Calculated properties

Ge dangling bond with two Ge and one O back bonds near the Ge(001)/Al2O3 interface, 0.9 Å into the Ge from interface 1, the upper (001) face of Ge against Al2O3, total charge -1, reaction: Ge-H + H in a bond of the channel → bare Ge + H2 / r²SCAN + harmonic transition-state theory (remark: one path at one site in one model; the reactants have a lower arrangement; only H's modes are counted; no tunnelling; not checked against measurements) / kinetic isotope effect on the forward rate, hydrogen over deuterium (at 125 °C): 2.3 / kinetic isotope effect on the forward rate, hydrogen over deuterium (at 400 °C): 1.8
missing O atom near the interface of amorphous Al2O3 with amorphous SiO2, 0.5 Å into the amorphous SiO2 from interface 1, total charge +2, reaction: H in the O vacancy + H on a nearby anion → the vacancy + H2 / r²SCAN + harmonic transition-state theory (remark: one path at one site in one model; an end point may not be fully relaxed; only H's modes are counted; no tunnelling; not checked against measurements) / kinetic isotope effect on the forward rate, hydrogen over deuterium (at 125 °C): 4.3 / kinetic isotope effect on the forward rate, hydrogen over deuterium (at 400 °C): 2.5
O vacancy near the amorphous SiO2/β-Ga2O3(-201) interface, 5.1 Å into the amorphous SiO2 from interface 1, total charge 0, reaction: Si-Si + H2O → Si-OH + H-Si / r²SCAN + harmonic transition-state theory (remark: one path at one site in one model; an end point may not be fully relaxed; only H's modes are counted, with one too many at the saddle; no tunnelling; not checked against measurements) / kinetic isotope effect on the forward rate, hydrogen over deuterium (at 125 °C): 2.3 / kinetic isotope effect on the forward rate, hydrogen over deuterium (at 400 °C): 1.5
Ge•(O₂Ge) dangling bond near the Ge(001)/GeO2 boundary in interface model 2, 1.1 Å into the amorphous GeO2 from interface 1, total charge 0, reaction: Ge-H → H in one of that atom's back bonds / r²SCAN + harmonic transition-state theory (remark: one path at one site in one model; the bonds that change differ from those named; only H's modes are counted; no tunnelling; not checked against measurements) / kinetic isotope effect on the forward rate, hydrogen over deuterium (at 125 °C): 1.7 / kinetic isotope effect on the forward rate, hydrogen over deuterium (at 400 °C): 1.5 / kinetic isotope effect on the reverse rate, hydrogen over deuterium (at 125 °C): 1.6 / kinetic isotope effect on the reverse rate, hydrogen over deuterium (at 400 °C): 1.5
model 2 of the SiO2/Si(001) interface, Si dangling bond (backed by three Si, a model of the Pb1 centre) near the interface, 1.1 Å into the Si from interface 2, total charge 0, reaction: Si• + H2O → Si-OH + H / r²SCAN + harmonic transition-state theory (remark: one path at one site in one model; the released atom ends up bonded, not free; only H's modes are counted; no tunnelling; not checked against measurements) / kinetic isotope effect on the forward rate, hydrogen over deuterium (at 125 °C): 6.4 / kinetic isotope effect on the forward rate, hydrogen over deuterium (at 400 °C): 3.1 / kinetic isotope effect on the reverse rate, hydrogen over deuterium (at 125 °C): 2.0 / kinetic isotope effect on the reverse rate, hydrogen over deuterium (at 400 °C): 1.7